First-principles data

RbMn3O8 [C2/m, monoclinic]
functional: r2SCAN+U shifted to the HSE06 gap
refractive index at 589 nm (along b): 1.48
refractive index at 589 nm (at 49° from c): 2.69
refractive index at 589 nm (at 40° from a): 3.00